Calculated properties

crystal, system, theory, remark, cobalt 2p3/2 core-electron binding energy shift (ΔCEBE) from the same level in the substrate [eV]
pristine Co(0001), "surface Co atom (bonded to 9 Co, and to Cl and Ti of the adsorbate; 0.1 Å above the adsorbate-free surface's top heavy atom; one of 2 alike) beside the adsorbed product of the step TiCl3* → TiCl2* + Cl* (earlier: TiCl4 dissociates at its bond to Cl), coverage 1.19 per nm²", RPBE ΔSCF on r2SCAN+rVV10 geometries, "its lab check passed, but had no case like this; the product may have lower forms; about the mean of a spin-split line", -0.14